Computed values

DFT-HSE06 run on O vacancy in the vicinity of the a-SiO2/a-Al2O3 interface, 6.1 Å into the amorphous SiO2 from interface 1, total charge 0, reaction: among the atoms of Si-Si + H2O, a step that breaks O-H and forms Si-H (remark: one path at one site in one model; may include a change elsewhere in the stack; the start is hardly a minimum; not checked against measurements) finished: energy change of the reaction (products minus reactants) = -3.44 eV
HISS run on a Si dangling bond (backed by three Si) near the interface of HfO2 on Si(001), 0.7 Å into the Si from interface 2, the lower (001) face of Si against HfO2, total charge 0, reaction: Si-F + H2O → Si-OH + HF (remark: one path at one site in one model; an end point may not be fully relaxed; the path dips below its start; the path dips below its end; not checked against measurements) finished: energy change of the reaction (products minus reactants) = 0.30 eV
LC-ωPBE run on an As dangling bond (backed by two Ga and one As) near the interface of Al2O3 on As-terminated GaAs(001), 1.2 Å into the GaAs from interface 1, the upper As-terminated (001) face of GaAs against Al2O3, total charge 0, reaction: among the atoms of As• + HCl, a step that breaks Cl-H and forms As-H (remark: one path at one site in one model; not checked against measurements) finished: energy change of the reaction (products minus reactants) = -2.17 eV
DFT-HSE06 run on ordinary Ga–O bond near the interface between the Al2O3 film and the GaN(0001) surface, 0.1 Å into the amorphous Al2O3 from interface 1, the Ga face, (0001), of GaN against Al2O3, total charge 0, reaction: among the atoms of Ga-O + HF, a step that breaks Ga-O, Al-F, O-H and Al-F and forms Ga-F, O-H, O-Al and O-Al (remark: one path at one site in one model; not checked against measurements) finished: energy change of the reaction (products minus reactants) = 1.25 eV
RPBE run on an O vacancy near the interface of amorphous La2O3 on amorphous SiO2, 2.4 Å into the amorphous La2O3 from interface 1, total charge 0, reaction: the O vacancy + H2 → 2 H on its cations (remark: one path at one site in one model; the start was held apart, and is no minimum; a lower spin state wasn't relaxed; not checked against measurements) finished: energy change of the reaction (products minus reactants) = -1.65 eV
RPBE run on a regular Al-O bond near the interface of Al2O3 on Ge(001), 0.9 Å into the amorphous Al2O3 from interface 1, the upper (001) face of Ge against Al2O3, total charge 0, reaction: Al-O + HF → Al-F + H-O (remark: one path at one site in one model; the end is hardly a minimum; not checked against measurements) finished: energy change of the reaction (products minus reactants) = 1.03 eV
r2SCAN+rVV10 run on germanium dangling bond with two Si back-bonds and one Ge back-bond near the SiO2/Si0.5Ge0.5(001) interface, Si0.5Ge0.5 relaxed, 1.4 Å into the Si0.5Ge0.5 from interface 1, total charge 0, reaction: Ge• + H2O → Ge-OH + H (remark: one path at one site in one model; the released atom ends up bonded, not free; not checked against measurements) finished: energy change of the reaction (products minus reactants) = 0.73 eV
DFT-HSE06 run on threefold-coordinated Si with two C and one O neighbours near the SiO2/3C-SiC(001) interface, 0.8 Å into the 3C-SiC from interface 1, total charge 0, reaction: Si• + H2 → Si-H + H (remark: one path at one site in one model; may include a change elsewhere in the stack; the reactants have a lower arrangement; the products have a lower arrangement; this method missed its lab check) finished: energy change of the reaction (products minus reactants) = 0.65 eV
r2SCAN+rVV10 run on O vacancy near the interface of orthorhombic HfO2(100) on amorphous SiO2, 5.0 Å into the amorphous SiO2 from interface 1, total charge 0, reaction: Si-Si + H2O → Si-OH + H-Si (remark: one path at one site in one model; may include a change elsewhere in the stack; the products have a lower arrangement; the start differs between HSE06 and r2SCAN; not checked against measurements) finished: energy change of the reaction (products minus reactants) = -1.28 eV
DFT-HSE06 run on O vacancy (V_O) near the interface in Al-doped HfO2 on SiO2 on Si(001), 0.8 Å into the amorphous SiO2 from interface 2, the first interface of SiO2 with HfO2, total charge +1, reaction: among the atoms of Si-H-Si, a step that breaks Si-H, O-Si and Hf-O and forms Si-Si, O-Hf, O-Hf, O-H, O-Hf and O-Al (remark: one path at one site in one model; an end point may not be fully relaxed; may include a change elsewhere in the stack; the products have a lower arrangement; the start differs between HSE06 and r2SCAN; not checked against measurements) finished: energy change of the reaction (products minus reactants) = 1.32 eV
r2SCAN+rVV10 run on unsaturated bond on a Ga atom bonded to three N atoms, close to the interface of SiO2 on the polar faces of Al0.25Ga0.75N, 0.6 Å into the Al0.25Ga0.75N from interface 1, the metal face, (0001), of Al0.25Ga0.75N against SiO2, total charge 0, reaction: among the atoms of Ga• + HCl, a step that breaks Ga-Cl, Ga-H, Ga-O and Cl-H and forms Al-Cl and O-H (remark: one path at one site in one model; may include a change elsewhere in the stack; not checked against measurements) finished: energy change of the reaction (products minus reactants) = -0.93 eV
LC-ωPBE run on V_O near the SiO2/GaN interface on the polar faces of GaN, 3.0 Å into the amorphous SiO2 from interface 1, the Ga face, (0001), of GaN against SiO2, total charge 0, reaction: among the atoms of Si-Si + a free H atom, a step that breaks Ga-O and forms Si-H (remark: one path at one site in one model; the start was held apart, and is no minimum; not checked against measurements) finished: energy change of the reaction (products minus reactants) = -0.66 eV